Relaxed structures from a DFT study of Ti(N(CH3)2)2Cl adsorbed on Si/Ti-terminated Ti5Si3(0001)

They can include metastable forms and reference structures, such as a clean host or a free molecule. Learned potentials proposed many of the starting structures, and made any amorphous part.

A slab (C4ClH12N2Si36Ti55, net moment 1.5 μB), relaxed in rev-vdW-DF2 with the first 48 atoms held:
110
Lattice="12.894 0 0 -6.447 11.1665 0 0 0 25" pbc="T T F"
Si 6.447 0.807 6
Si 2.525 1.458 6
Si 10.369 1.458 6
Ti 0 1.858 6
Ti 4.838 2.793 6
Ti 8.056 2.793 6
Si 0 4.529 6
Si 3.922 5.18 6
Si 8.972 5.18 6
Ti 6.447 5.58 6
Ti -1.609 6.515 6
Ti 1.609 6.515 6
Si 6.447 8.251 6
Si -2.525 8.902 6
Si 2.525 8.902 6
Ti 0 9.303 6
Ti -4.838 10.237 6
Ti 4.838 10.237 6
Ti 4.298 0 7.276
Ti 8.596 0 7.276
Ti -2.149 3.722 7.276
Ti 2.149 3.722 7.276
Ti -4.298 7.444 7.276
Ti 4.298 7.444 7.276
Ti 1.609 0.929 8.552
Ti 11.285 0.929 8.552
Ti 6.447 1.864 8.552
Si 3.922 2.264 8.552
Si 8.972 2.264 8.552
Si 0 2.915 8.552
Ti 4.838 4.651 8.552
Ti 8.056 4.651 8.552
Ti 0 5.586 8.552
Si -2.525 5.987 8.552
Si 2.525 5.987 8.552
Si 6.447 6.637 8.552
Ti -1.609 8.373 8.552
Ti 1.609 8.373 8.552
Ti 6.447 9.308 8.552
Si -3.922 9.709 8.552
Si 3.922 9.709 8.552
Si 0 10.36 8.552
Ti 4.298 0 9.829
Ti 8.596 0 9.829
Ti -2.149 3.722 9.829
Ti 2.149 3.722 9.829
Ti -4.298 7.444 9.829
Ti 4.298 7.444 9.829
Ti -0.004 1.801 11.033
Ti 8.009 2.826 11.043
Ti -1.563 6.536 11.043
Si 6.443 0.775 11.075
Si 2.551 1.467 11.081
Ti 4.851 2.803 11.073
Si 3.891 5.199 11.086
Ti 6.438 5.55 11.082
Ti 1.58 6.536 11.085
Si 6.445 8.215 11.093
Si -2.55 8.921 11.084
Si 2.551 8.912 11.083
Ti 0.002 9.284 11.074
Ti -4.857 10.244 11.072
Ti 4.865 10.242 11.087
Si 10.325 1.465 11.172
Si 0.018 4.486 11.161
Si 8.999 5.215 11.177
Ti -2.138 3.733 12.42
Ti 4.3 0.006 12.536
Ti 2.189 3.716 12.529
Ti 4.289 7.446 12.545
Ti -4.311 7.482 12.532
Ti 2.133 11.116 12.524
Ti 1.582 0.893 13.43
Ti 6.428 1.91 13.411
Ti -1.564 8.371 13.434
Si 8.962 2.272 13.463
Si 0.004 2.868 13.485
Ti 4.826 4.65 13.463
Si -2.494 6.014 13.494
Ti 1.591 8.377 13.463
Ti 6.457 9.335 13.463
Si 3.943 2.271 13.691
Ti -0.022 5.494 13.731
Si 2.484 6.002 13.676
Si 6.45 6.621 13.655
Si -3.929 9.724 13.687
Si 3.953 9.723 13.696
Si -0.007 10.349 13.686
Ti 11.226 0.978 13.761
Ti 8.127 4.661 13.771
Ti 10.592 3.613 15.083
H 6.874 3.82 15.169
N 11.034 1.663 15.802
N 8.839 4.542 15.807
H 9.009 0.999 15.959
C 7.585 3.879 16.103
Cl -0.5 4.953 16.107
H 0.205 2.06 16.182
H -2.994 6.316 16.294
H 7.69 2.83 16.418
H 8.138 6.441 16.508
C 9.92 1.057 16.569
C -0.645 1.54 16.642
C 9.007 5.771 16.622
H 12.518 0.475 16.777
H 6.978 4.439 16.832
H 10.179 0.028 16.877
H 9.711 1.638 17.491
H -0.817 1.976 17.645
H 9.124 5.507 17.688

A slab (C4ClH12N2Si36Ti55, net moment 2.3 μB), relaxed in rev-vdW-DF2 with the first 48 atoms held:
110
Lattice="12.894 0 0 -6.447 11.1665 0 0 0 25" pbc="T T F"
Si 6.447 0.807 6
Si 2.525 1.458 6
Si 10.369 1.458 6
Ti 0 1.858 6
Ti 4.838 2.793 6
Ti 8.056 2.793 6
Si 0 4.529 6
Si 3.922 5.18 6
Si 8.972 5.18 6
Ti 6.447 5.58 6
Ti -1.609 6.515 6
Ti 1.609 6.515 6
Si 6.447 8.251 6
Si -2.525 8.902 6
Si 2.525 8.902 6
Ti 0 9.303 6
Ti -4.838 10.237 6
Ti 4.838 10.237 6
Ti 4.298 0 7.276
Ti 8.596 0 7.276
Ti -2.149 3.722 7.276
Ti 2.149 3.722 7.276
Ti -4.298 7.444 7.276
Ti 4.298 7.444 7.276
Ti 1.609 0.929 8.552
Ti 11.285 0.929 8.552
Ti 6.447 1.864 8.552
Si 3.922 2.264 8.552
Si 8.972 2.264 8.552
Si 0 2.915 8.552
Ti 4.838 4.651 8.552
Ti 8.056 4.651 8.552
Ti 0 5.586 8.552
Si -2.525 5.987 8.552
Si 2.525 5.987 8.552
Si 6.447 6.637 8.552
Ti -1.609 8.373 8.552
Ti 1.609 8.373 8.552
Ti 6.447 9.308 8.552
Si -3.922 9.709 8.552
Si 3.922 9.709 8.552
Si 0 10.36 8.552
Ti 4.298 0 9.829
Ti 8.596 0 9.829
Ti -2.149 3.722 9.829
Ti 2.149 3.722 9.829
Ti -4.298 7.444 9.829
Ti 4.298 7.444 9.829
Ti -0.006 1.803 11.033
Ti 8.007 2.823 11.033
Si 6.442 0.777 11.082
Si 2.551 1.468 11.082
Ti 4.851 2.803 11.073
Si 3.894 5.198 11.086
Ti 6.438 5.552 11.086
Ti -1.56 6.536 11.053
Ti 1.587 6.535 11.086
Si 6.442 8.219 11.09
Si -2.55 8.92 11.077
Si 2.557 8.917 11.09
Ti 0.002 9.285 11.071
Ti -4.855 10.243 11.073
Ti 4.868 10.252 11.088
Si 10.322 1.469 11.168
Si 0.015 4.483 11.17
Si 8.997 5.211 11.161
Ti -2.151 3.726 12.434
Ti 4.297 0 12.535
Ti 2.191 3.721 12.529
Ti 4.294 7.442 12.548
Ti 8.571 7.472 12.528
Ti 2.128 11.135 12.529
Ti 1.581 0.886 13.43
Ti 6.43 1.908 13.429
Ti -1.554 8.377 13.413
Si 8.933 2.283 13.482
Si 0.002 2.865 13.467
Ti 4.842 4.635 13.462
Si -2.486 6.013 13.509
Ti 1.587 8.373 13.459
Ti 6.456 9.32 13.467
Ti 11.218 0.978 13.728
Si 3.94 2.265 13.688
Si 2.491 6.003 13.69
Si 6.443 6.6 13.683
Si -3.931 9.716 13.682
Si 3.951 9.727 13.675
Si -0.005 10.348 13.685
Ti 8.134 4.677 13.751
Ti -0.014 5.484 13.768
Ti -2.174 3.892 15.114
N 8.803 4.484 15.806
N -0.457 4.939 15.812
H 0.787 3.21 16.003
H -3.744 6.588 15.976
Cl 11.029 1.67 16.105
H 8.19 2.468 16.185
H -1.443 6.803 16.165
C 8.097 3.468 16.626
C 0.54 4.127 16.552
C 8.735 5.758 16.562
C -0.715 6.136 16.645
H 7.022 3.718 16.708
H 1.473 4.702 16.693
H 7.685 6.005 16.799
H 0.219 6.704 16.807
H 0.15 3.848 17.549
H 9.283 5.679 17.521
H -1.103 5.848 17.642
H 8.515 3.437 17.651

A slab (C4ClH12N2Si36Ti55, net moment 1.6 μB), relaxed in rev-vdW-DF2 with the first 48 atoms held:
110
Lattice="12.894 0 0 -6.447 11.1665 0 0 0 25" pbc="T T F"
Si 6.447 0.807 6
Si 2.525 1.458 6
Si 10.369 1.458 6
Ti 0 1.858 6
Ti 4.838 2.793 6
Ti 8.056 2.793 6
Si 0 4.529 6
Si 3.922 5.18 6
Si 8.972 5.18 6
Ti 6.447 5.58 6
Ti -1.609 6.515 6
Ti 1.609 6.515 6
Si 6.447 8.251 6
Si -2.525 8.902 6
Si 2.525 8.902 6
Ti 0 9.303 6
Ti -4.838 10.237 6
Ti 4.838 10.237 6
Ti 4.298 0 7.276
Ti 8.596 0 7.276
Ti -2.149 3.722 7.276
Ti 2.149 3.722 7.276
Ti -4.298 7.444 7.276
Ti 4.298 7.444 7.276
Ti 1.609 0.929 8.552
Ti 11.285 0.929 8.552
Ti 6.447 1.864 8.552
Si 3.922 2.264 8.552
Si 8.972 2.264 8.552
Si 0 2.915 8.552
Ti 4.838 4.651 8.552
Ti 8.056 4.651 8.552
Ti 0 5.586 8.552
Si -2.525 5.987 8.552
Si 2.525 5.987 8.552
Si 6.447 6.637 8.552
Ti -1.609 8.373 8.552
Ti 1.609 8.373 8.552
Ti 6.447 9.308 8.552
Si -3.922 9.709 8.552
Si 3.922 9.709 8.552
Si 0 10.36 8.552
Ti 4.298 0 9.829
Ti 8.596 0 9.829
Ti -2.149 3.722 9.829
Ti 2.149 3.722 9.829
Ti -4.298 7.444 9.829
Ti 4.298 7.444 9.829
Ti -0.005 1.801 11.04
Ti 8.015 2.822 11.043
Ti -1.557 6.541 11.034
Si 6.443 0.776 11.084
Si 2.554 1.469 11.075
Ti 4.853 2.804 11.075
Si 3.9 5.198 11.082
Ti 6.444 5.544 11.086
Ti 1.592 6.537 11.086
Si 6.446 8.214 11.086
Si -2.547 8.92 11.082
Si 2.558 8.919 11.093
Ti 0.004 9.283 11.072
Ti -4.853 10.244 11.072
Ti 4.87 10.245 11.081
Si 10.324 1.464 11.177
Si 0.016 4.487 11.173
Si 9 5.216 11.16
Ti 10.729 3.727 12.419
Ti 4.293 0.001 12.536
Ti 2.204 3.731 12.522
Ti 4.303 7.434 12.545
Ti -4.313 7.479 12.53
Ti 2.122 11.136 12.533
Ti 1.577 0.891 13.411
Ti 6.428 1.908 13.434
Ti -1.565 8.367 13.431
Si 8.936 2.273 13.497
Si 0 2.905 13.455
Ti 4.845 4.633 13.462
Si -2.484 6.013 13.488
Ti 1.579 8.367 13.462
Ti 6.453 9.296 13.465
Si 3.935 2.263 13.691
Ti 8.148 4.675 13.731
Si 2.498 6.005 13.694
Si 6.455 6.592 13.678
Si -3.938 9.723 13.686
Si 3.935 9.718 13.652
Si -0.01 10.344 13.688
Ti 11.246 0.984 13.764
Ti -0.012 5.512 13.762
H 12.612 0.307 15.136
Ti -1.973 3.638 15.083
N 11.023 1.659 15.807
N -0.5 4.992 15.802
H 1.091 3.573 15.945
C 12.226 0.9 16.079
Cl 8.859 4.525 16.107
H -1.875 6.58 16.194
H 8.962 1.685 16.321
H 0.197 1.513 16.375
H 9.735 0.093 16.506
C 9.885 1.18 16.631
C 0.586 4.329 16.561
C -0.999 6.101 16.65
H 12.059 0.096 16.812
H -0.211 6.864 16.79
H 1.348 5.069 16.867
H 0.194 3.854 17.483
H 10.068 1.4 17.697
H -1.29 5.726 17.65
